Calculated properties

We ran RPBE//r2SCAN+rVV10 on the reaction O-H* + O-Pd(acac)* → (O)2Pd* + Hacac (later ligand exchange; following O-H* + Pd(acac)2 → O-Pd(acac)* + Hacac; the grafted Pd is bonded to one O and one OH of the surface) on SiO2 (amorphous, OH coverage 4.1 nm⁻²) (1.45 nm² cell) (remark: not checked against measurements; may be largely strain; one patch of a glass that a learned potential made) and found that its desorption energy of the gas-phase product is 1.19 eV.
We ran rev-vdW-DF2//r2SCAN+rVV10 on the etch step *In + *OH + HF(g) → *In-F + H2O(g) (HF turning OH into H2O) on hydroxylated bixbyite In2O3 (111) surface at a bridging-OH density of 3.4 nm⁻² (1.78 nm² cell) (remark: not checked against measurements; includes a rearrangement after desorption) and found that its desorption energy of the gas-phase product is 0.77 eV.
We ran HSE06-D3(BJ)//r2SCAN+rVV10 on the etch step (*C)2CH2 → the surface without it + CH2(g) (CH2 leaving; once the site has reacted with 1 H2) on diamond(111), with one H on each top C atom (0.88 nm² cell) (remark: r2SCAN+rVV10 missed its lab check on desorption; the path was followed in a higher electronic state) and found that its desorption energy of the gas-phase product is 0.16 eV.
We ran r2SCAN+rVV10 on the reaction O-H* + Ta(NtBu)(NEt2)3 → O-Ta(NtBu)(NEt2)2* + HNEt2 (first ligand exchange) on hydroxyl-covered α-Al2O3(0001) surface bearing 15.3 bridging OH groups nm⁻² (1.37 nm² cell) (remark: not checked against measurements; includes a rearrangement after desorption) and found that its desorption energy of the gaseous product is -0.60 eV.